First-principles data

Formula	Symmetry	Functional	Enthalpy of formation [eV per atom]
PdSeO4 (palladium selenate)	C2/c, No. 15	DFT (r2SCAN)	-0.55
CsPb3Bi	I4mm	r²SCAN+rVV10	-0.24
AcPtAl	P2_13, No. 198	DFT (r2SCAN)	-1.11
BaTiN2	P4/nmm	r²SCAN+rVV10	-1.60
SrPo (strontium polonide)	Fm-3m, No. 225	DFT (r2SCAN)	-1.78
Li2BaMg2Ge2	R-3m, No. 166	rev-vdW-DF2	-0.47
Ta3O8	Pmma, No. 51	DFT (r2SCAN)	-2.86
LuAl3C3	P6_3/mmc, No. 194	DFT (r2SCAN)	-0.47